First-principles data

compound  symmetry  case  functional  remark  result
zinc-blende GaAs  F-43m  Te on As's site next to interstitial H, in its lowest form at each charge  r²SCAN  the pair may not be bound  E(2+/0) - E_VBM 0.12 eV; pressure coefficient of the (+2/0) transition level relative to the valence band maximum -39 meV/GPa; ∂(E_CBM − ε(+2/0))/∂P 150 meV/GPa
α-Al2O3  R-3c  La on Al's site next to a vacancy of O, net spin 1 μB at charge +1 and 0 μB at charge 0  DD-r²SCAN  -  E(1+/0) - E_VBM 5.91 eV; E_CBM - E(1+/0) 4.24 eV
Si2CN4 (silicon carbodiimide nitride)  Aea2  Mo_i  r²SCAN with HSE06 band edges  a lower state may be missing; less sure for a partly filled d or f shell; the carriers may be the host's own; a charge may not be stable; the host's gap may be too narrow  E(1−/2−) - E_VBM 5.00 eV; E_CBM - E(1−/2−) 0.77 eV
single interstitial In atom in a-Zr2Al2O7  -  lowest-energy site per supercell, averaged over supercells  PBEsol on r²SCAN geometries  not checked against measurements; a learned potential made the glass  E(3+/1+) - E_VBM 2.06 eV